With B3LYP-D4/C-PCM with 12 explicit outer waters, we obtain for aqueous [Cu(CH2N5)(OH)(H2O)3] (square pyramidal, doublet, ligand bound by 1 ring N; ligand, in any protonation state: 5-aminotetrazolate) a ⟨r(Cu–N_ring)⟩ of 2.019 Å, an average Cu–OH bond length of 1.938 Å, a mean Cu–O(aqua) distance of 2.150 Å, a number of H-bonds donated to outer-shell waters of 6 and a number of hydrogen bonds donated to the solute by outer-shell water molecules of 7.
Calculations on [Cu(C6H4N3)(H2O)4]+ (solvent: water) (square pyramidal, doublet, ligand bound by 1 ring N; ligand, in any protonation state: benzotriazole) with B3LYP-D4/C-PCM with 12 explicit outer waters yield a ⟨r(Cu–N_ring)⟩ of 1.972 Å, a mean Cu–O(aqua) distance of 2.081 Å, a number of H-bonds donated to outer-shell waters of 6 and a number of hydrogen bonds donated to the solute by outer-shell water molecules of 4.
Calculations on [Cu(C2H2N3)(H2O)4]+ (solvent: water) (square pyramidal, doublet, ligand bound by 1 ring N; ligand, in any protonation state: 1,2,3-triazole) with B3LYP-D4/C-PCM with 12 explicit outer waters yield a ⟨r(Cu–N_ring)⟩ of 1.962 Å, a mean Cu–O(aqua) distance of 2.085 Å, a number of H-bonds donated to outer-shell waters of 6 and a number of hydrogen bonds donated to the solute by outer-shell water molecules of 3.
With B3LYP-D4/C-PCM with 12 explicit outer waters, we obtain for aqueous [Cu(C6H5N3)(H2O)2]⁺ (T-shaped, singlet, ligand bound by 1 ring N, protonated at ring N; ligand, in any protonation state: benzotriazole) a ⟨r(Cu–N_ring)⟩ of 1.930 Å, a mean Cu–O(aqua) distance of 2.087 Å, a number of H-bonds donated to outer-shell waters of 5 and a number of hydrogen bonds donated to the solute by outer-shell water molecules of 3.